First-principles data

| Compound | Symmetry | Functional | Remark | Softest optical mode frequency at q = 0 (negative if unstable) [cm^-1] |
|---|---|---|---|---|
| ordered Cd0.5Zn0.5ClBr | Cm | PET-OMAD-S+D3(BJ) (machine-learned potential) | - | 55.52 |
| Re2W5 | C2/m | EAM (force field) | - | 87.49 |
| Al4WTi | Amm2 | SevenNet-l3i5 (machine-learned potential) | - | 147.9 |
| AlZnPdSc | F-43m | DFT (PBE) | - | 103.7 |
| ordered AlP0.25As0.25Sb0.5 | R3m | MACE-MPA-0 (machine-learned potential) | - | 47.92 |
| Fe2PtPd | Pmmm | PET-OMat-S (machine-learned potential) | - | 103.0 |
| ordered Hf0.75Zr0.25O2 | Immm | SevenNet-0 (machine-learned potential) | - | 74.25 |
| ZrHf2S6 | C2/m | MACE-MPA-0+D3(BJ) (machine-learned potential) | - | 49.11 |
| NbTiSi4 | Amm2 | PET-MAD-S 1.6 (machine-learned potential) | - | 155.0 |
| Cu2Ni2Co | I4/mmm | EAM (force field) | - | 115.2 |
| AlCu2Co2 | Imm2 | EAM (force field) | doubtful: it relaxed to a cell whose proportions differ from the given one's by over 8% | 80.01 |
| FeNiS4 | P2/m | DFT (LDA) | - | 162.8 |
| CuCoTi2 | P2_1/m | DFT (LDA) | - | 105.9 |
| NiCo3Si2 | P2_1/m | PET-OMat-S (machine-learned potential) | - | 136.7 |
| PbSn4Se5 | I4/mmm | PET-OMat-S (machine-learned potential) | - | -41.66 |
| Ni2PAs | P-6m2 | PET-OMat-S (machine-learned potential) | - | 122.1 |